crystal	space group	system	method	remark	result
Pd5 Rh1 V2	#139	-	r²SCAN	doubtful	ρ 10.66 g/cc; average nearest-neighbor distance 2.698 Å; unit-cell edge length a 5.397 Å; unit-cell edge length c 7.885 Å; avg. NN distance at the Rh site (12 neighbors) 2.728 Å
Bi2 O6 Sr1	#162	+4.5% biaxial strain parallel to (10-10)	GGA-PBEsol	-	strain energy 22.30 meV per atom; average in-plane normal stress (+ tensile, − compressive) 4.758 GPa
In1 La1 N4 Sc2	#47	-	r²SCAN	-	formation energy per atom -1.27 eV per atom
Au1 K1 O1	#139	-	GGA-PBEsol	-	Debye temperature (elastic) 182.9 K